DFT results

* Ba2Au7Sn [P-4m2, #115]: r2SCAN reflectivity (450 nm) 45 %, reflectivity (550 nm) 58 %, reflectivity (633 nm) 59 %, reflectivity (650 nm) 60 %